Calculated properties

r2SCAN predicts that Mo solute at the Σ9(221)[1-10] STGB in fcc Cu (areal solute density 1/0.77 nm⁻²) (remark: not checked against measurements) has a free-surface segregation energy from a substitutional site in bulk Cu (negative if bound) (solute left where the cleavage finds it) of 0.25 eV.